Calculated properties

transition-state theory on r²SCAN+rVV10 run on amorphous SiCN:H with a hydrogen content of 39 at.% (simulation cell Si36N22C28H54), reaction Si-C + HBr → Si-Br + H-C of one molecule with one Si-C bond, one bond chosen as representative, 1.87 Å long, coordination 1 N + 3 C at the attacked Si and 2 H + 2 Si at the leaving C, angles to the bond at that C 105°, 113°, 117° (remark: not checked against measurements; the glass is a bond-switching model; other bonds change too; the highest of 2 saddles; no tunnelling or back reaction) finished: log10 of the prefactor in s⁻¹ (including the zero-point term, 900 °C) = 11.2